First-principles data

- α-cristobalite SiO2(101) with 4.9 single silanols per nm², reaction O-AlMe(OiPr)* + N2H4 → O-Al(OiPr)(NHNH2)* + CH4 (co-reactant's ligand exchange; following O-H* + AlMe2(OiPr) → O-AlMe(OiPr)* + CH4; the grafted Al is bonded to one O and one OH of the surface), 1.63 nm² cell: HSE06-D3(BJ)//r2SCAN+rVV10 with a ωB97M-V cluster correction (remark: not checked against measurements; includes a rearrangement of the surface) adsorption energy before reaction (negative if bound) -0.93 eV